DFT results

Q: What does r²SCAN shifted to the HSE06 gap give for K2Ag2GeS4 [Fddd]?
A: The E_onset (direct absorption, α = 1/μm) is 3.17 eV, the computed absorption edge offset above E_g is 0.38 eV, the E_onset (direct absorption, α = 10/μm) is 3.68 eV, the direct contribution to the absorption coefficient at 589 nm is 0.00 per μm and the theoretical maximum power conversion efficiency of a 0.5 μm thick solar cell from direct absorption is 2.6 %.

Task: estimate the r²SCAN shifted to the HSE06 gap result for SrGeWO6 [P312].
Answer: E_onset (direct absorption, α = 1/μm) 4.53 eV, computed absorption edge offset above E_g 0.48 eV, E_onset (direct absorption, α = 10/μm) 4.92 eV, direct contribution to the absorption coefficient at 589 nm 0.00 per μm and theoretical maximum power conversion efficiency of a 0.5 μm thick solar cell from direct absorption 0.0 %

Task: estimate the r²SCAN shifted to the HSE06 gap+SOC result for K2U3O8(TeO3)2 [P-1].
Answer: E_onset (direct absorption, α = 1/μm) 3.71 eV, computed absorption edge offset above E_g 0.19 eV, E_onset (direct absorption, α = 10/μm) 4.21 eV, direct contribution to the absorption coefficient at 589 nm 0.00 per μm and theoretical maximum power conversion efficiency of a 0.5 μm thick solar cell from direct absorption 0.6 %

Task: estimate the r²SCAN shifted to the HSE06 gap result for Sr3Ga2O6 [I4/mmm].
Answer: E_onset (direct absorption, α = 1/μm) 3.58 eV, computed absorption edge offset above E_g 0.72 eV, E_onset (direct absorption, α = 10/μm) 5.25 eV, direct contribution to the absorption coefficient at 589 nm 0.00 per μm and theoretical maximum power conversion efficiency of a 0.5 μm thick solar cell from direct absorption 0.7 %

Task: estimate the r²SCAN shifted to the HSE06 gap result for K2BaGeO4 [I-4].
Answer: E_onset (direct absorption, α = 1/μm) 5.20 eV, computed absorption edge offset above E_g 0.70 eV, E_onset (direct absorption, α = 10/μm) 5.78 eV, direct contribution to the absorption coefficient at 589 nm 0.00 per μm and theoretical maximum power conversion efficiency of a 0.5 μm thick solar cell from direct absorption 0.0 %

Task: estimate the r²SCAN+U shifted to the HSE06 gap result for CsTl2V3F12 [R-3m].
Answer: E_onset (direct absorption, α = 1/μm) 3.49 eV, computed absorption edge offset above E_g 0.31 eV, E_onset (direct absorption, α = 10/μm) 7.06 eV, direct contribution to the absorption coefficient at 589 nm 0.00 per μm and theoretical maximum power conversion efficiency of a 0.5 μm thick solar cell from direct absorption 1.0 %

Q: What does r²SCAN shifted to the HSE06 gap give for KBa2Ga2F11 [I4/mmm]?
A: The E_onset (direct absorption, α = 1/μm) is 8.89 eV, the computed absorption edge offset above E_g is 0.17 eV, the E_onset (direct absorption, α = 10/μm) is 9.45 eV, the direct contribution to the absorption coefficient at 589 nm is 0.00 per μm and the theoretical maximum power conversion efficiency of a 0.5 μm thick solar cell from direct absorption is 0.0 %.

Task: estimate the r²SCAN+rVV10 shifted to the HSE06 gap result for Cs3FeS3 [Cmce].
Answer: E_onset (direct absorption, α = 1/μm) 2.87 eV, computed absorption edge offset above E_g 0.05 eV, E_onset (direct absorption, α = 10/μm) 3.21 eV, direct contribution to the absorption coefficient at 589 nm 0.00 per μm and theoretical maximum power conversion efficiency of a 0.5 μm thick solar cell from direct absorption 6.2 %

Task: estimate the r²SCAN+rVV10 shifted to the HSE06 gap result for C17H10BrNO4 [P21].
Answer: E_onset (direct absorption, α = 1/μm) 3.57 eV, computed absorption edge offset above E_g 0.06 eV, E_onset (direct absorption, α = 10/μm) 3.60 eV, direct contribution to the absorption coefficient at 589 nm 0.00 per μm and theoretical maximum power conversion efficiency of a 0.5 μm thick solar cell from direct absorption 1.0 %

Q: What does r²SCAN shifted to the HSE06 gap give for Li2ZnHfO4 [I-4m2]?
A: The E_onset (direct absorption, α = 1/μm) is 5.88 eV, the computed absorption edge offset above E_g is 1.40 eV, the E_onset (direct absorption, α = 10/μm) is 6.38 eV, the direct contribution to the absorption coefficient at 589 nm is 0.00 per μm and the theoretical maximum power conversion efficiency of a 0.5 μm thick solar cell from direct absorption is 0.0 %.

Q: What does r²SCAN shifted to the HSE06 gap give for SrThV2O8 [I-4m2]?
A: The E_onset (direct absorption, α = 1/μm) is 4.78 eV, the computed absorption edge offset above E_g is 0.21 eV, the E_onset (direct absorption, α = 10/μm) is 5.16 eV, the direct contribution to the absorption coefficient at 589 nm is 0.00 per μm and the theoretical maximum power conversion efficiency of a 0.5 μm thick solar cell from direct absorption is 0.0 %.

Q: What does r²SCAN+U shifted to the HSE06 gap give for Sr3LaMnCrO8 [Amm2]?
A: The E_onset (direct absorption, α = 1/μm) is 3.99 eV, the computed absorption edge offset above E_g is 1.29 eV, the E_onset (direct absorption, α = 10/μm) is 4.21 eV, the direct contribution to the absorption coefficient at 589 nm is 0.00 per μm and the theoretical maximum power conversion efficiency of a 0.5 μm thick solar cell from direct absorption is 0.0 %.

Q: What does r²SCAN shifted to the HSE06 gap+SOC give for Ca2PbMgBr8 [P2/m]?
A: The E_onset (direct absorption, α = 1/μm) is 3.84 eV, the computed absorption edge offset above E_g is 0.23 eV, the E_onset (direct absorption, α = 10/μm) is 3.96 eV, the direct contribution to the absorption coefficient at 589 nm is 0.00 per μm and the theoretical maximum power conversion efficiency of a 0.5 μm thick solar cell from direct absorption is 0.2 %.

Q: What does r²SCAN shifted to the HSE06 gap give for NaMg4V3O12 [I-42d]?
A: The E_onset (direct absorption, α = 1/μm) is 5.04 eV, the computed absorption edge offset above E_g is 0.07 eV, the E_onset (direct absorption, α = 10/μm) is 5.18 eV, the direct contribution to the absorption coefficient at 589 nm is 0.00 per μm and the theoretical maximum power conversion efficiency of a 0.5 μm thick solar cell from direct absorption is 0.0 %.

Task: estimate the r²SCAN shifted to the HSE06 gap result for NaCaAlSi2O7 [Cmm2].
Answer: E_onset (direct absorption, α = 1/μm) 6.94 eV, computed absorption edge offset above E_g 0.48 eV, E_onset (direct absorption, α = 10/μm) 7.93 eV, direct contribution to the absorption coefficient at 589 nm 0.00 per μm and theoretical maximum power conversion efficiency of a 0.5 μm thick solar cell from direct absorption 0.0 %

Task: estimate the r²SCAN shifted to the HSE06 gap result for Ba3Si6O9N4 [P3].
Answer: E_onset (direct absorption, α = 1/μm) 6.61 eV, computed absorption edge offset above E_g 0.56 eV, E_onset (direct absorption, α = 10/μm) 7.35 eV, direct contribution to the absorption coefficient at 589 nm 0.00 per μm and theoretical maximum power conversion efficiency of a 0.5 μm thick solar cell from direct absorption 0.0 %

Task: estimate the r²SCAN+rVV10 shifted to the HSE06 gap result for ordered Cs0.5Na0.5PbCl3 [R3].
Answer: E_onset (direct absorption, α = 1/μm) 3.90 eV, computed absorption edge offset above E_g 0.07 eV, E_onset (direct absorption, α = 10/μm) 4.27 eV, direct contribution to the absorption coefficient at 589 nm 0.00 per μm and theoretical maximum power conversion efficiency of a 0.5 μm thick solar cell from direct absorption 0.1 %

Task: estimate the r²SCAN+rVV10 shifted to the HSE06 gap result for C11H16O2 [P21].
Answer: E_onset (direct absorption, α = 1/μm) 4.85 eV, computed absorption edge offset above E_g 0.05 eV, E_onset (direct absorption, α = 10/μm) 5.76 eV, direct contribution to the absorption coefficient at 589 nm 0.00 per μm and theoretical maximum power conversion efficiency of a 0.5 μm thick solar cell from direct absorption 0.0 %

Task: estimate the r²SCAN shifted to the HSE06 gap result for MnAsO2At [P21/m].
Answer: E_onset (direct absorption, α = 1/μm) 3.12 eV, computed absorption edge offset above E_g 0.39 eV, E_onset (direct absorption, α = 10/μm) 3.65 eV, direct contribution to the absorption coefficient at 589 nm 0.00 per μm and theoretical maximum power conversion efficiency of a 0.5 μm thick solar cell from direct absorption 3.2 %

Q: What does r²SCAN shifted to the HSE06 gap give for LiCdInF6 [P42nm]?
A: The E_onset (direct absorption, α = 1/μm) is 6.78 eV, the computed absorption edge offset above E_g is 0.68 eV, the E_onset (direct absorption, α = 10/μm) is 7.40 eV, the direct contribution to the absorption coefficient at 589 nm is 0.00 per μm and the theoretical maximum power conversion efficiency of a 0.5 μm thick solar cell from direct absorption is 0.0 %.

Task: estimate the r²SCAN+rVV10 shifted to the HSE06 gap result for Ba2TeCl2 [P-3m1].
Answer: E_onset (direct absorption, α = 1/μm) 4.02 eV, computed absorption edge offset above E_g 0.29 eV, E_onset (direct absorption, α = 10/μm) 4.14 eV, direct contribution to the absorption coefficient at 589 nm 0.00 per μm and theoretical maximum power conversion efficiency of a 0.5 μm thick solar cell from direct absorption 0.0 %

Q: What does r²SCAN+U shifted to the HSE06 gap give for ZnFeO(PO4) [Cc]?
A: The E_onset (direct absorption, α = 1/μm) is 3.79 eV, the computed absorption edge offset above E_g is 0.19 eV, the E_onset (direct absorption, α = 10/μm) is 3.91 eV, the direct contribution to the absorption coefficient at 589 nm is 0.00 per μm and the theoretical maximum power conversion efficiency of a 0.5 μm thick solar cell from direct absorption is 0.5 %.

Task: estimate the r²SCAN+U shifted to the HSE06 gap result for NiPdAlF6 [C2/c].
Answer: E_onset (direct absorption, α = 1/μm) 3.44 eV, computed absorption edge offset above E_g 0.05 eV, E_onset (direct absorption, α = 10/μm) 5.54 eV, direct contribution to the absorption coefficient at 589 nm 0.00 per μm and theoretical maximum power conversion efficiency of a 0.5 μm thick solar cell from direct absorption 0.5 %

Task: estimate the r²SCAN shifted to the HSE06 gap result for ZnAlBS4 [I-4].
Answer: E_onset (direct absorption, α = 1/μm) 4.49 eV, computed absorption edge offset above E_g 0.41 eV, E_onset (direct absorption, α = 10/μm) 4.84 eV, direct contribution to the absorption coefficient at 589 nm 0.00 per μm and theoretical maximum power conversion efficiency of a 0.5 μm thick solar cell from direct absorption 0.0 %